First-principles data

Within binary-encounter-Bethe (BEB) theory on G0W0 levels//ωB97X-D3(BJ), gaseous SiF2(NHMe) (name: difluoro(methylamido)silicon) (remark: not checked against measurements) is found to have a kiz (Maxwellian, Te = 2 eV) of 2.1e-16 m³/s, a kiz (Maxwellian, Te = 3 eV) of 1.6e-15 m³/s, a kiz (Maxwellian, Te = 5 eV) of 1.1e-14 m³/s and a kiz (Maxwellian, Te = 10 eV) of 6e-14 m³/s.
solid Cr(C11H14)(CO)3 (C11H14 has SMILES CC1Cc2ccccc2C1C) (molecular crystal, space group P212121, 4 formula units per primitive cell) was studied in rev-vdW-DF2, where its average Cr–C bond length equals 2.092 Å, its min. intermol. O-H dist. equals 2.39 Å, its min. intermol. C-H dist. equals 2.67 Å, its shortest intermolecular C···C distance equals 3.43 Å and its min. intermol. Cr-O dist. equals 4.27 Å.
Within HSE06 ΔSCF on r²SCAN geometries, an O atom (neighbours Ga at 1.91 Å (which has 3 O), Zn at 1.97 Å (4 O), In at 2.20 Å (6 O), Zn at 2.24 Å (5 O); 2.88 Å from the defect) at an O vacancy holding one H (charge -1; as H on metal; the missing O was bonded to 1 In, 1 Ga and 1 Zn; nearest metals Zn at 1.7 Å, In at 1.9 Å, Ga at 2.3 Å, Ga at 2.6 Å and Ga at 3.1 Å) in InGaZnO4 (amorphous) (remark: not checked against measurements; a learned potential made the glass; it may ionize in a larger cell; metals trap two of the electrons, and in HSE06 such forms are almost never as stable as charge +1; without the cell's charged background, about 0.2 eV higher per unit of positive charge) is found to have an O 1s XPS binding energy shift vs. the mean over O atoms in the defect-free film of -0.11 eV.
Within DD-r²SCAN, a substitutional rhodium impurity at the titanium site in rutile titania (magnetic moment 2 μB in charge state +1 and 1 μB in charge state 0, metastable configuration in charge states +1 and 0) (remark: depends on the cell's size; such values missed their lab check) is found to have an E_rel (q = +1, from the q = 0 geometry) of 0.65 eV, a Huang–Rhys factor in charge state +1, starting from the geometry of charge state 0 of 14, a ħω_eff, charge state q = +1, along the +1/0 configuration coordinate of 35 meV, an E_rel (q = 0, from the q = +1 geometry) of 0.70 eV, a Huang–Rhys factor in charge state 0, starting from the geometry of charge state +1 of 15 and a ħω_eff, charge state q = 0, along the +1/0 configuration coordinate of 35 meV.
interstitial H defect near the a-SiO2/β-Ga2O3 interface with (010) orientation (1.6 Å into the amorphous SiO2 from interface 2, bonded to 1 O at charge +1, bonded to 1 Ga at charge -1, Fermi level at the VBM of β-Ga2O3, against H2 molecules) was studied in HISS (remark: one site in one model; includes a wider rearrangement of the stack; its depth differs with its charge; not checked against measurements), where its defect formation energy in charge state -1 equals 3.50 eV.
A substitutional calcium impurity at the hafnium site in monoclinic hafnia (charge -1, spin 1/2, about C1 symmetry, nucleus: Hf with 7 O at 2.05 to 2.24 Å, 3.84 Å from the atom with the most spin) was studied in PBEsol on HSE06 geometries (remark: this charge is never the stable one), where its net unpaired spin inside the atomic Voronoi polyhedron equals -0.001 electrons.
Within DFT-HSE06, interstitial H in the HfO2/Si(001) interface region (0.7 Å into the amorphous HfO2 from interface 1, the upper (001) face of Si against HfO2, bonded to 1 O at charge +1, bonded to 1 Hf + 1 Si at charge -1) (remark: one site in one model; one charge is only metastable; its rebonding leaves an atom further out short of a bond; its depth differs with its charge; this method missed its lab check; includes rebonding) is found to have a vertical transition level relative to the Si valence band maximum, q = 0 → +1 of 0.09 eV, a Franck-Condon relaxation energy in charge state +1 after the vertical transition from 0 of 2.56 eV and a configuration-coordinate difference ΔQ between the +1 and 0 charge states of 7.2 amu^½ Å.
The etch step (*N)2(*NH)SiCl + HF(g) → (*N)(*NH)SiClF + *NH (HF breaking the Si-N back bond (to *N)) on Cl/NH-terminated β-Si3N4(0001) (6.0 Cl/nm², 6.0 NH/nm²) (A_cell = 1.50 nm²) was studied in r²SCAN+rVV10, where its change Δp in the outward component of the cell's electric dipole moment from the starting surface to the final state with products adsorbed equals -0.06 e Å.
Within DFT-r2SCAN, an O atom (neighbours Ga at 1.83 Å (which has 4 O), Ga at 1.86 Å (4 O), Ga at 1.99 Å (5 O); 2.38 Å from the defect) at an O vacancy holding one H (charge +1; as H on metal; the missing O was bonded to 3 Ga; nearest metals Ga at 1.7 Å, Ga at 2.3 Å, Ga at 2.5 Å, Ga at 2.9 Å and Ga at 3.3 Å) in a-GaZnO (Ga:Zn = 5:1) (remark: not checked against measurements; a learned potential made the glass; without the cell's charged background, about 0.2 eV higher per unit of positive charge; with the core hole its sign may differ) is found to have an O 1s BE shift (initial state only) vs. mean O BE of the defect-free film of 0.36 eV and an initial-state O 1s core-level binding energy shift relative to the same atom in the defect-free structure of 0.40 eV.
Within DFT-r2SCAN, the Mg impurity at a coherent Ir(111)–Ru(0001) interface (area per solute 0.77 nm², surface cell ratio 1:1, relative rotation 0°, residual Ru strain 0.5% / 0.5%) (remark: this method missed its lab check; an idealized interface, with no sites tried inside the Ru; the conductor would break within itself first) is found to have a Δ(2γ_int) per solute atom in the Rice-Wang model, solute on the Ir fracture surface (negative = embrittling) of -0.75 eV and a change in the Griffith work of interfacial separation due to the solute (solute on the Ir fracture surface) of -0.16 J/m^2.
A Hf atom (in a molecule with no bond to the surface; bonded to O and 11 C) of intact adsorbed Hf(MeCp)2Me(OMe) on α-cristobalite SiO2(101) surface with 2.4 OSi(CH3)3 and 2.4 OH groups per nm² (θ = 0.61 nm⁻²) was studied in PBEsol ΔSCF on r²SCAN+rVV10 geometries (remark: not checked against measurements; one of several forms of this termination; less sure for a transition metal in a compound), where its core-level Hf 4f7/2 binding-energy shift (relative to Hf bonded to O and 11 C in gaseous Hf(MeCp)2Me(OMe)) equals -0.76 eV.
Ir(100) with adsorbed C2H4 was studied in optB88-vdW//rev-vdW-DF2 (remark: the same calculation in rev-vdW-DF2 missed its lab check), where its E_ads (negative if bound) equals -1.63 eV and its ΔEf [CH4(g)/H2(g) reference] equals 0.69 eV.